F-doped silicon oxide (SiOF) with 7 at.% F (amorphous Si36F8O68 model), reaction Si-O + NH3 → Si-NH2 + H-O of one molecule with one Si-O bond, attack on Si bonded to 4 O, cleaving one typical 1.62 Å bond to O that bridges 2 Si at 142°
functional: rev-vdW-DF2 on r²SCAN+rVV10 geometries
remark: the same calculation in r2SCAN+rVV10 missed its lab check on reaction energies; the glass is a bond-switching model
net reaction energy E_rxn (reference: molecule in vacuum and empty glass matrix, negative values favorable): 0.83 eV

surface reaction CHC(ads) + O(ads) → C2(ads) + OH(ads) on Ni(111)
functional: optB88-vdW//rev-vdW-DF2
remark: not checked against measurements
reaction energy relative to isolated adsorbed species, without coadsorbate interactions: 0.72 eV

CH3CCCCH2* dissociation to CH3CCCCH* + H* at the (110) surface of molybdenum
functional: RPBE//rev-vdW-DF2
remark: not checked against measurements
reaction energy relative to isolated adsorbed species, without coadsorbate interactions: -0.56 eV

the reaction RuO(chd)* → Ru(chd)* + O* on Ru(0001), chd: 1,3-cyclohexadiene
functional: optB88-vdW//rev-vdW-DF2
remark: this method puts whole depositions too far uphill
reaction energy relative to isolated adsorbed species, without coadsorbate interactions: -0.29 eV